Computed values

compound; system; functional; remark; lower limit of log10 of the uptake rate on Ru(0001) over that on ZrO2 (150 °C); upper limit of log10 of the uptake rate on Ru(0001) over that on ZrO2 (150 °C)
bare Ru(0001) surface against a hydroxylated ZrO₂(1̄11) surface of the monoclinic phase, with 4.5 bridging OH per nm²; "initial uptake of bis(ethylcyclopentadienyl)ruthenium after the inhibitor trimethoxy(propyl)silane (100 Pa; a layer with a one-molecule gap in each cell wherever it stays), precursor partial pressure 10 Pa"; transition-state theory on optB88-vdW//r²SCAN+rVV10 (no better than guessing on published processes); "r2SCAN+rVV10 missed its lab check on sticking probabilities; first steps on ideal surfaces, not a film's selectivity; the limits are for a further step that takes 1 s or no time; this approach missed its lab check on selectivity; uptake on ZrO2 may be too low"; 0.0; 24.2